Simulation summary

We ran r2SCAN + SOC on YIrGe2 (Immm) (remark: The undoped crystal's own electrons and holes change the coefficient by 10 μV/K or more up to 10²¹ per cm³ at 300 K, up to 10²¹ at 600 K and up to 10²¹ at 900 K, and the second set's often at heavier doping and lower temperature too. Those values, of which some even have their sign reversed, hang on the overlap, and on giving electrons and holes the same relaxation time. HSE06 gives these bands no gap) and found that its undoped Seebeck coefficient (a, 900 K) is -1 μV/K.

We ran DFT (r2SCAN) on HfIrZn (Cmcm) and found that its quadrupole coupling size (Ir) is 29.2 MHz and its highest NQR line (Ir) is 15.2 MHz.

We ran r2SCAN+U+rVV10 on RbTlFe2I8 (C2/m) and found that its mean electron effective mass is 15.00 electron masses.

When Lu3Au3Sb4 (I-43d) is calculated with DFT (r2SCAN), the field gradient Vzz (Au) is 2.04 ×10²¹ V/m² and the field gradient's asymmetry (Au) is 0.00.

When electrons in ThGa2 (P6/mmm) is calculated with HSE06 + SOC, the Seebeck coefficient at 300 K (doping 1e+18 per cm³) is -40 μV/K, the Seebeck coefficient at 300 K (doping 1e+19 per cm³) is -40 μV/K, the Seebeck coefficient at 300 K (doping 1e+20 per cm³) is -38 μV/K and the Seebeck coefficient at 300 K (doping 1e+21 per cm³) is -28 μV/K.

When a substitutional Mg impurity at the Sc site in delafossite AgScO2 (R-3m) (chemical potential limit: equilibrium with host decomposition phases) is calculated with r2SCAN with HSE06 band edges, the formation energy with Fermi level in mid gap is -0.16 eV.

We ran DFT (r2SCAN) on 193Ir Mössbauer spectroscopy of V5Ir2Pt4 (Pbam) and found that its quadrupole splitting (Ir) is -0.97 mm/s, its field gradient Vzz (Ir) is -5.92 ×10²¹ V/m² and its field gradient's asymmetry (Ir) is 0.62.

When YMn3Al4O12 (Im-3) (at 300 K) is calculated with r2SCAN+U, the lattice thermal conductivity in 100 nm grains is 6.6 W/(m K), the isochoric heat capacity is 3.13 MJ/(m³ K), the heat capacity weighted anharmonic linewidth percent of frequency is 1.3 and the cubic forces at classical thermal displacements percent of harmonic is 11.

When ZrOTe (P4/nmm) is calculated with r2SCAN + SOC (remark: The undoped crystal's own electrons and holes change the coefficient by 10 μV/K or more up to 10¹⁸ per cm³ at 600 K and up to 10¹⁹ at 900 K, and the second set's often at heavier doping and lower temperature too. Those values hang on the gap, and on giving electrons and holes the same relaxation time. r2SCAN usually makes a gap too narrow. HSE06 gives these bands a gap of 1.04 eV), the undoped carriers of each sign (300 K) is 2.1e+14 per cm³.

When YO(NO3) (Pcca) (at 300 K) is calculated with r2SCAN+rVV10, the lattice thermal conductivity is 3.7 W/(m K), the isotopically pure lattice thermal conductivity is 3.7 W/(m K), the lattice thermal conductivity in 100 nm grains is 3.3 W/(m K), the lattice thermal diffusivity is 1.5 mm²/s and the heat capacity weighted anharmonic linewidth percent of frequency is 1.8.

When Cu2AuGe (Pnma) is calculated with DFT (r2SCAN), the field gradient Vzz (Au) is 4.02 ×10²¹ V/m², the field gradient's asymmetry (Au) is 0.29, the quadrupole coupling size (Au) is 53.2 MHz and the highest NQR line (Au) is 27.0 MHz.

We ran HSE06 + SOC on SrYAgSe3 (Cmcm) and found that its undoped conductivity over relaxation time (900 K) is 1.2e-05 ×10¹⁸ per Ω m s.